Task: estimate the DFT-r2SCAN result for O-site N (NO) in thenardite (anhydrous sodium sulfate) (substituted fraction x = 1/16).
Answer: net spin moment of the cell 1 μB and largest spin moment on one atom 0.459 μB

Task: estimate the DFT (LDA) result for a neutral Al monovacancy (VAl) in aluminium sulphide (R3̄c, rhombohedral) (30 atoms/cell) (remark: doubtful).
Answer: net spin moment of the cell 0.000 μB and largest spin moment on one atom 0.000 μB

Task: estimate the DFT-r2SCAN result for a neutral F vacancy in Ba2F2BrCl (P4mm) (24-atom cell).
Answer: net spin moment of the cell 1 μB and largest spin moment on one atom 0.032 μB

Q: What does WC give for a neutral Mg monovacancy (VMg) (next to 1 S and 3 Se) in Mg2 S1 Se1 (R3m, rhombohedral) (32 atoms/cell)?
A: The net spin moment of the cell is 2 μB and the largest spin moment on one atom is 0.581 μB.

Q: What does DFT-PBE give for a neutral Sc monovacancy (VSc) (site 1 of 3) in In2 N6 Sc3 Y1 (Pmm2, orthorhombic) (24 atoms/cell) (remark: doubtful)?
A: The net spin moment of the cell is 0.435 μB and the largest spin moment on one atom is 0.167 μB.

Q: What does DFT-PBE give for a neutral Sn vacancy in SnSi4C5 (R3m) (40-atom cell) (remark: doubtful: the moment doesn't fit the electron count, so bands are partly filled on this k-mesh)?
A: The net spin moment of the cell is 1.123 μB and the largest spin moment on one atom is 0.349 μB.

Q: What does PBE+D3(BJ) give for Ge-site Al (AlGe) in lithium metagermanate (Cmc2₁, orthorhombic) (substituted fraction x = 1/6)?
A: The net spin moment of the cell is 0.999 μB and the largest spin moment on one atom is 0.338 μB.

Task: estimate the DFT-PBE result for a neutral H vacancy in Sr2H2ClBr (P4mm) (24-atom cell).
Answer: net spin moment of the cell 1 μB and largest spin moment on one atom 0.309 μB

Task: estimate the revPBE result for N-site S (SN) (site 2 of 7) in Al2 N7 Sc2 Y3 (R3m, rhombohedral) (substituted fraction x = 1/21) (remark: doubtful).
Answer: net spin moment of the cell 0.000 μB and largest spin moment on one atom 0.000 μB

Q: What does PBE+D3 give for a neutral In monovacancy (VIn) in Al1 In1 O3 (R3m, rhombohedral) (35 atoms/cell)?
A: The net spin moment of the cell is 3 μB and the largest spin moment on one atom is 0.438 μB.

Task: estimate the DFT-PBE result for Co-site Ni (NiCo) (site 2 of 2) in Co6 Ta1 W1 (P6̄m2, hexagonal) (dopant: Ni, 16.7%) (remark: doubtful).
Answer: net spin moment of the cell 1.803 μB

Q: What does DFT-PBEsol give for Sc-site Ti (TiSc) in scandium oxysulphide (P6₃/mmc, hexagonal) (substituted fraction x = 1/12) (remark: doubtful: the moment doesn't fit the electron count, so bands are partly filled on this k-mesh)?
A: The net spin moment of the cell is 0.874 μB and the largest spin moment on one atom is 0.641 μB.

Task: estimate the WC result for substitutional Ge (GeP) in a sheet of elemental phosphorus (substituted fraction x = 1/32).
Answer: net spin moment of the cell 1 μB and largest spin moment on one atom 0.125 μB

Task: estimate the DFT (LDA) result for Se-site Cl (ClSe) (site 2 of 3) in Mo1 S1 Se3 W1 (P3m1, trigonal) (substituted fraction x = 1/12) (remark: doubtful).
Answer: net spin moment of the cell 0.000 μB and largest spin moment on one atom 0.000 μB

Q: What does DFT-PBE give for a neutral Se monovacancy (VSe) (site 4 of 5) in Hf2 S3 Se5 Sn2 (Pm, monoclinic) (24 atoms/cell) (remark: doubtful)?
A: The net spin moment of the cell is 0.222 μB and the largest spin moment on one atom is 0.055 μB.

Task: estimate the RPBE result for a neutral Zn monovacancy (VZn) (site 3 of 5) in Mg1 O6 Zn5 (P3m1, trigonal) (36 atoms/cell) (remark: doubtful: the moment doesn't fit the electron count, so bands are partly filled on this k-mesh).
Answer: net spin moment of the cell 1.813 μB and largest spin moment on one atom 0.385 μB

Q: What does DFT (LDA) give for the neutral N self-interstitial (Nᵢ) in Ge1 N2 O1 Si1 (Cc, monoclinic) (30 atoms/cell)?
A: The net spin moment of the cell is 1 μB and the largest spin moment on one atom is 0.425 μB.

Task: estimate the r2SCAN+D3(BJ) result for S-site Cl (ClS) (site 3 of 3) in Mo3 S3 Se7 W2 (Cm, monoclinic) (substituted fraction x = 1/6) (remark: doubtful: the moment doesn't fit the electron count, so bands are partly filled on this k-mesh).
Answer: net spin moment of the cell 0.778 μB and largest spin moment on one atom 0.435 μB

Task: estimate the DFT-PBE result for a neutral O monovacancy (VO) (site 3 of 4) in F2 Fe2 O8 S1 Te1 (C2, monoclinic) (28 atoms/cell).
Answer: net spin moment of the cell 0.000 μB and largest spin moment on one atom 4.099 μB

Q: What does DFT-r2SCAN give for O-site N (N_{O}) (4-fold site) in Li1 Mn1 O4 V1 (Cmcm, orthorhombic) (dopant: N, 4.17%) (remark: not the ground state)?
A: The net spin moment of the cell is 29 μB and the largest spin moment on one atom is 4.043 μB.

Task: estimate the PBE+D3(BJ) result for S-site As (AsS) (site 2 of 2) in Cd2 S1 Se1 (P3m1, trigonal) (dopant: As, 25%) (remark: doubtful).
Answer: net spin moment of the cell 0.177 μB and largest spin moment on one atom 0.050 μB

Q: What does r2SCAN+D3(BJ) give for Se-site Sb (SbSe) (next to 3 In) in Ga1 In1 Se2 (R3m, rhombohedral) (dopant: Sb, 12.5%) (remark: doubtful)?
A: The net spin moment of the cell is 0.354 μB and the largest spin moment on one atom is 0.088 μB.

Q: What does RPBE give for a neutral Ge monovacancy (VGe) in Ge1 O4 Ti1 (Cmmm, orthorhombic) (24 atoms/cell)?
A: The net spin moment of the cell is 4 μB and the largest spin moment on one atom is 0.830 μB.

Q: What does DFT-PBEsol give for a neutral I monovacancy (VI) (site 2 of 2) in Br1 Cs2 I5 Sn1 (I4mm, tetragonal) (36 atoms/cell) (remark: doubtful)?
A: The net spin moment of the cell is 0.267 μB and the largest spin moment on one atom is 0.038 μB.